First-principles data

The etch step (*Si)2(*SiH)GeH + H2O2(g) → (*Si)2GeH(OH) + *SiH(OH) (H2O2 breaking the Ge-Si dimer bond; Ge in place of the reacting Si atom) on (2×1)-reconstructed Si(100) carrying one H on every dimer atom (1.18 nm² surface cell) was studied in RPBE//r2SCAN+rVV10 (remark: not checked against measurements), where its reactant adsorption energy before reaction (negative means binding) equals 0.10 eV and its reaction energy with the separated reactants as the zero of energy equals -3.71 eV.